First-principles data

At the DFT-PBEsol level, CdB₂ZrO₆ (R-3) shows an average volume per atom of 10.9 Å³/atom. According to HSE06@PBE, LiBiI₄ (Imma) ((001) plane strained biaxially by +1%, remaining dimensions unchanged) has a theoretical smallest valence-to-conduction band gap at the same k-point of 2.612 eV. According to rev-vdW-DF2, ordered W₀.₂₅Mo₀.₇₅O₂ (P-6m2) (uniaxial strain ∥ [1-100]: +1%) has a ⟨ε⊥⟩ of -0.267 %. At the SevenNet-l3i5 (machine-learned potential) level, Cu₂CdSiO₄ (P-3m1) shows an average volume per atom of 12.2 Å³/atom. At the PBE+U level, Y₃VO₆ (Cmc2₁) shows a maximum local spin moment of 1.870 Bohr magnetons. According to DFT-PBEsol, GeSi7 (Pmm2) (at 4 GPa) has an average volume per atom of 19.6 Å³/atom. According to DFT-PBE, Cu₃TaTe₄ (P-43m) (remark: without LO-TO splitting) has an ω_max(Γ) of 218 cm⁻¹. According to DFT-PBE, ordered W₀.₂₅Mo₀.₇₅S₂ (Imm2) (applied [100]–[001] shear of +1.8%) has a theoretical smallest valence-to-conduction band gap at the same k-point of 1.531 eV.